Simulation summary

MgCoSb6 (Pmmm) by r2SCAN+rVV10 => density 6.33 g/cm³, energy above competing phases 127 meV/atom, cohesive energy 3.00 eV/atom, states at Fermi level 0.18 per eV per atom
BaHO6V2 (Pm) by r2SCAN+U => magnetic moment 0.10 μB/atom